Within RPBE, a (010) slab of Ca3Ga3Al2 in #63 is found to have a RPBE adsorption energy of C of 2.55 eV.

The (010) surface of Sr3Zn3Al2 in Cmcm was studied in RPBE, where its RPBE adsorption energy of C equals 2.07 eV.

Within RPBE, a (10-14) slab of ordered Hf0.5Ti0.5C in #166 is found to have a RPBE adsorption energy of C of 2.05 eV.

Within RPBE, a (011) slab of CaPtZn2 in #62 is found to have a RPBE adsorption energy of C of 3.23 eV.

Within RPBE, a (010) slab of K2NaAlAs2 in #72 (remark: relaxed again to a volume 11% larger than its try's) is found to have a RPBE adsorption energy of C of 4.79 eV.

Within RPBE, a (110) slab of La3Ni3Sn4 in #220 (slab: large) is found to have a RPBE adsorption energy of C of 2.52 eV, a RPBE adsorption energy of O of -1.52 eV and a RPBE adsorption energy difference E_ads(C) − E_ads(O) of 4.05 eV.

Within RPBE, a (110) slab of ordered In0.125Ga0.875As in #216 is found to have a RPBE adsorption energy of C of 4.15 eV.

Within RPBE, SrNi4Sn2 in #140 (remark: +2.15 eV on another face) is found to have a RPBE adsorption energy of C of 2.53 eV.

Within RPBE, a (001) slab of LaFe2Al2B in #123 is found to have a RPBE adsorption energy of C of 2.13 eV.

Within RPBE, the (110) surface of chalcopyrite ZnSnAs2 in I-42d (remark: relaxed again to a volume 9% larger than its try's) is found to have a RPBE adsorption energy of C of 4.05 eV.

Hf2ZnN in P63/mmc was studied in RPBE, where its RPBE adsorption energy of C equals 1.47 eV, its RPBE adsorption energy of O equals -2.95 eV and its RPBE adsorption energy difference E_ads(C) − E_ads(O) equals 4.42 eV.

Within RPBE, a (001) slab of Hf4C3 in #15 is found to have a RPBE adsorption energy of C of 0.21 eV.

A (010) slab of CsGaS2-mC16 was studied in RPBE (remark: relaxed again to an a axis 10% longer than its try's), where its RPBE adsorption energy of C equals 4.17 eV.

A (001) slab of NbPd2Zn in #123 was studied in RPBE, where its RPBE adsorption energy of C equals 2.938 eV, its CH3 adsorption energy using the revised PBE functional of Hammer, Hansen and Nørskov equals 1.14 eV and its RPBE adsorption energy of C relative to that of CH3 equals 1.80 eV.

Within RPBE, a (100) slab of olivine cobalt orthosilicate is found to have a RPBE adsorption energy of C of 3.97 eV.

The (031) surface of LaNd2Co in Pnma (slab: large) was studied in RPBE, where its RPBE adsorption energy of C equals 1.18 eV, its RPBE adsorption energy of O equals -2.78 eV and its RPBE adsorption energy difference E_ads(C) − E_ads(O) equals 3.963 eV.